First-principles data

With DFT (r2SCAN), we obtain for intermetallic Ba2Ir5Ga2(0001) (space group No. 166) a vacuum work function of 2.20 eV. With r2SCAN+D4, we obtain for the (151) surface of bismuth selenide (BiSe) (space group No. 63) a vacuum work function of 4.54 eV. Calculations on the (110) surface of vanadium technetium antimonide (VTc2Sb) (space group No. 225) with r2SCAN+rVV10 yield a vacuum work function of 4.44 eV. Calculations on intermetallic YRh2(11-20) (space group No. 194) with DFT (r2SCAN) yield a vacuum work function of 3.88 eV. With DFT (r2SCAN), we obtain for intermetallic Ta2FeOsAl2(010) (space group No. 12) a vacuum work function of 4.42 eV. With DFT (r2SCAN), we obtain for the (201) surface of iridium silicide (Ir3Si4) (space group No. 62) a vacuum work function of 4.56 eV. With DFT (r2SCAN), we obtain for the (0001) surface of NaSiB (space group P63/mmc) a vacuum work function of 1.94 eV. Calculations on the (100) surface of BaRh2Bi2 (space group P21/m) with r2SCAN+rVV10 yield a vacuum work function of 3.67 eV. With DFT (r2SCAN), we obtain for the (104) surface of Fe5Ni3 (space group P4/mmm) a vacuum work function of 4.83 eV. With DFT (r2SCAN), we obtain for the (130) surface of niobium technetium oxide (NbTcO4) (space group No. 60) a vacuum work function of 4.71 eV. With DFT (r2SCAN), we obtain for the (001) surface of ScMo3 (space group P4/nmm) a vacuum work function of 2.86 eV. With DFT (r2SCAN), we obtain for the (0001) surface of vanadium silver carbide (V6Ag3C4) (space group No. 162) a vacuum work function of 4.14 eV. With DFT (r2SCAN), we obtain for the (30-1) surface of zirconium tantalum nitride (ZrTa3N6) (space group No. 11) a vacuum work function of 4.69 eV. With DFT (r2SCAN), we obtain for the (130) surface of YZrRe2Os2 (space group Cmc21) a vacuum work function of 4.02 eV. Calculations on the (130) surface of Hf3ZnO (space group Cmcm) with DFT (r2SCAN) yield a vacuum work function of 3.94 eV. With r2SCAN+rVV10, we obtain for the (001) surface of zirconium silicide (Zr2Si) (space group No. 140) a vacuum work function of 4.31 eV.